Simulation summary

We ran r2SCAN+D3(BJ)-ATM on Ruddlesden–Popper Sr₃Ti₂O₇ (under biaxial strain of +1.6% in the (001) plane) and found that its energy difference ΔE with respect to the unstrained lattice is 6.218 meV/atom and its average in-plane stress (tensile positive) is 4.696 GPa.